Compound  Symmetry  System  Method  Remark  Isotropic hyperfine parameter a for zirconium-91 [MHz]
monoclinic zirconium dioxide  -  vacancy–Ti complex (Vac_O–Ti_Zr), charge 0, spin 1, on the O site with 3 Zr at a mean 2.09 Å, about C1 symmetry, nucleus: Zr with 6 O at 2.04 to 2.16 Å, 4.14 Å from the atom with the most spin  HSE06 hybrid DFT  hardly checked against measurements for such a metal; the isotropic part is numerically unsure by about 3 MHz; the isotropic part lacks core polarization  -22.2
HZO  #7  La–F complex (La_Zr–F_O), polar orthorhombic phase, Hf and Zr in alternate (001) planes, charge -1, spin 1/2, on the O site with 1 Hf and 2 Zr at a mean 2.11 Å, about C1 symmetry, nucleus: Zr with 6 O at 2.11 to 2.42 Å and 1 F at 2.17 Å, with the most spin  DD-PBE0 on HSE06 geometries  hardly checked against measurements for such a metal; this charge is never the stable one; much of the isotropic part may be the PAW potential's error; the isotropic part is numerically unsure by about 3 MHz; the orbital term is left out, and may be large; the isotropic part lacks core polarization  86.3